{"formula": "AgCuIn2Se4", "sg": "I-42m", "xc": "DFT-r2SCAN", "E_f [eV/atom]": -0.54}
{"formula": "CaPb2AsBr2Cl", "sg": "#123", "xc": "DFT-PBEsol", "E_f [eV/atom]": -1.06}
{"formula": "CoSnGe", "sg": "#216", "xc": "SOGGA", "E_f [eV/atom]": -0.17}
{"formula": "Cu4Sn2Se3STe2", "sg": "P1", "xc": "DFT (LDA)", "E_f [eV/atom]": -0.20}